Calculated properties

substrate-free Hf0.5Zr0.5O2 film with a thickness of 8 cation layers, cut parallel to the (110) plane of the polar Pca21 crystal, polar along c, Hf and Zr ordered in alternate layers, after adsorption of 1 H2O on each face of the 37 Å² cell; r²SCAN+rVV10 (remark: not checked against measurements); polar displacement in the film's middle as a share of the bulk's (along the bulk's direction) 91 %; polar displacement of the cations relative to the anions in the film's middle (in-plane magnitude) 0.263 Å; polar displacement of the cations relative to the anions in the film's middle (out-of-plane magnitude) 0.000 Å
substrate-free HfO2 film with a thickness of 8 cation layers, cut parallel to the (101) plane of the polar Pca21 crystal, polar axis ∥ c, biaxial strain ε = +1.5%, 1 × (OH⁻ on the +P face, H⁺ on the −P face) added per 37 Å² surface cell; r²SCAN+rVV10 (remark: not checked against measurements); polar displacement in the film's middle as a share of the bulk's (along the bulk's direction) 102 %; polar displacement of the cations relative to the anions in the film's middle (in-plane magnitude) 0.189 Å; polar displacement of the cations relative to the anions in the film's middle (toward the positive face) 0.210 Å
a free-standing (001) film of 6 cation layers cut from polar orthorhombic (Pca21) ZrO2, polar axis c, with 1 × (F⁻ added on the positive face and O replaced by F on the negative face) per 27 Å² cell; r²SCAN+rVV10 (remark: not checked against measurements); polar displacement in the film's middle as a share of the bulk's (along the bulk's direction) 110 %; polar displacement of the cations relative to the anions in the film's middle (in-plane magnitude) 0.009 Å; polar displacement of the cations relative to the anions in the film's middle (toward the positive face) 0.319 Å